With HSE06-D3(BJ)//r²SCAN+rVV10, we obtain for the reaction SnH4(g) → SnH3* + H* (dissociative adsorption) at two bonded surface atoms (bare Si and bare Si) on otherwise hydrogen-covered silicon (110) surface (surface cell area 1.25 nm²) (remark: not checked against measurements) an adsorption energy before reaction (negative if bound) of -0.72 eV and a reaction energy (from the separated reactants to the product) of -2.80 eV. With RPBE//r²SCAN+rVV10, we obtain for the etch step (*Ge)(*GeH)(*Si)SiH + HCl(g) → (*Ge)(*Si)SiHCl + *GeH2 (HCl breaking the Si-Ge dimer bond) on Si0.5Ge0.5(100)-(2×1), with one H on each dimer atom (at a site where one Si atom starts bonded to H at 1.49, Si at 2.36, Ge at 2.40, Ge at 2.45 Å, 1.22 nm² cell) (remark: not checked against measurements; one random arrangement of the alloy) an adsorption energy before reaction (negative if bound) of 0.08 eV and a reaction energy (from the separated reactants to the product) of -0.38 eV. Calculations on the ligand transfer F* + Hacac → acac* + HF, which hands acac to a top Al atom (originally bonded to 6 F) on (01-12) surface of α-AlF3 at its hexacoordinate site (surface unit cell of 1.92 nm²) with rev-vdW-DF2//r²SCAN+rVV10 (remark: not checked against measurements) yield an adsorption energy before reaction (negative if bound) of -2.08 eV, a reaction energy (from the separated reactants to the adsorbed products, before desorption) of -1.97 eV and a reaction energy (from the separated reactants to the separated products, in the surface's lowest form found) of -1.05 eV. With HSE06-D3(BJ)//r²SCAN+rVV10 with a ωB97M-V cluster correction, we obtain for the etch step (*O)2SiF2 + NH3(g) → (*O)SiF2(NH2) + *OH (NH3 breaking the Si-O back bond) on α-quartz SiO2(0001) surface with 9.7 geminal OH groups per nm² (1.44 nm² supercell) (remark: not checked against measurements) an adsorption energy before reaction (negative if bound) of -0.78 eV and a reaction energy (from the separated reactants to the product) of 0.60 eV. With ωB97M-V//r²SCAN+rVV10, we obtain for the reaction N-H* + Ta(NMe2)5 → N-Ta(NMe2)4* + HNMe2 (first ligand exchange) on β-Si3N4(0001) surface with 6.0 NH2/nm² and 6.0 NH/nm² (surface cell area 1.50 nm²) (remark: not checked against measurements) an adsorption energy before reaction (negative if bound) of -0.80 eV, a reaction energy (from the separated reactants to the separated products) of -0.32 eV and a reaction energy (from the separated reactants to the adsorbed products, before desorption) of 0.16 eV. Calculations on the etch step *GaCl2 + *O + HCl(g) → *GaCl2-Cl + *O-H (HCl splitting its H-Cl bond; once the site has reacted with 2 HCl) on bare a-InGaZnO4 slab (surface unit cell of 1.16 nm²) with RPBE//r²SCAN+rVV10 (remark: not checked against measurements; one patch of a glass that a learned potential made) yield an adsorption energy before reaction (negative if bound) of -0.32 eV. With r²SCAN+rVV10, we obtain for the ligand transfer F* + HCl → Cl* + HF, which hands Cl to the added Hf atom (originally bonded to 6 F) on HfF4(100) with one added HfF4 unit (1.52 nm² cell) (remark: not checked against measurements) an adsorption energy before reaction (negative if bound) of -0.61 eV, a reaction energy (from the separated reactants to the separated products) of 0.26 eV, a reaction energy (from the separated reactants to the adsorbed products, before desorption) of -0.33 eV and a desorption energy of the gaseous product of 0.59 eV. Calculations on the reaction SiH2Cl2(g) → SiHCl2* + H* (dissociative adsorption) at the two atoms of one dimer (bare Ge and bare Ge) on clean Ge0.875Sn0.125(001)-2×1, strained to the lattice of Ge (−1.9%) (2.56 nm² cell) with rev-vdW-DF2//r²SCAN+rVV10 (remark: not checked against measurements; one random arrangement of the alloy) yield an adsorption energy before reaction (negative if bound) of -0.34 eV and a reaction energy (from the separated reactants to the product) of -1.28 eV. Calculations on the etch step HCl(g) → Cl (on 1 Mo) + H (on 1 N) (HCl splitting its H-Cl bond, starting over Mo and N) on bare β-Mo2N(001) (1.44 nm² cell) with rev-vdW-DF2//r²SCAN+rVV10 (remark: not checked against measurements; its electronic state is in doubt; r2SCAN+rVV10's magnetism here may be an artefact; the surface is metastable, as it has a lower form) yield an adsorption energy before reaction (negative if bound) of -0.40 eV and a reaction energy (from the separated reactants to the product) of -0.97 eV. With rev-vdW-DF2//r²SCAN+rVV10, we obtain for the reaction Ga(CH3)3(g) → Ga(CH3)2* + CH3* (dissociative adsorption) at two atoms of one trimer (bare As and bare As) on clean GaAs(111)B-2×2 (1.66 nm² cell) (remark: not checked against measurements) an adsorption energy before reaction (negative if bound) of -0.47 eV and a reaction energy (from the separated reactants to the product, at the best site found) of -0.71 eV. With RPBE//r²SCAN+rVV10, we obtain for the reaction OH* + aniline → NHPh* + H2O (surface group's replacement) on (010)-oriented β-Ga2O3 with a hydroxylated surface, 5.8 terminal and 5.8 bridge-bonded OH per nm² (surface cell area 1.37 nm²) (remark: not checked against measurements) an adsorption energy before reaction (negative if bound) of -0.08 eV, a reaction energy (from the separated reactants to the separated products) of 0.60 eV, a reaction energy (from the separated reactants to the separated products, at the best site found) of 0.79 eV, a reaction energy (from the separated reactants to the adsorbed products, before desorption) of 0.95 eV and a desorption energy of the gaseous product of -0.35 eV. With RPBE//r²SCAN+rVV10, we obtain for the ligand transfer F* + SiCl4 → Cl* + SiFCl3, which hands Cl to a top Al atom (originally bonded to 2 O and 2 F) on amorphous Al2O3 with 7.2 F per nm² (1.11 nm² cell) (remark: not checked against measurements; one patch of a glass that a learned potential made; the surface is metastable, as it has a lower form) an adsorption energy before reaction (negative if bound) of 0.21 eV, a reaction energy (from the separated reactants to the separated products) of -0.17 eV, a reaction energy (from the separated reactants to the adsorbed products, before desorption) of 0.14 eV and a desorption energy of the gaseous product of -0.32 eV.